At the RPBE ΔSCF on r²SCAN+rVV10 geometries level, a surface Ru atom (bonded to 9 Ru, and to C of the adsorbate; 1.1 Å below the adsorbate-free surface's top heavy atom) beside reacted W(CO)6 (split into C5O5W (on Ru) and CO (on Ru)) on Ru(0001)-(2×2) with 0.25 ML of O in hcp sites (coverage 0.99 per nm²) (remark: its lab check passed, but had no case like this; other products may be lower) shows a binding energy of the Ru 3d5/2 photoemission line (zero at the Fermi level, calibrated using one measured line) of 279.82 eV and a Ru 3d5/2 binding energy shift relative to the substrate peak of -0.18 eV.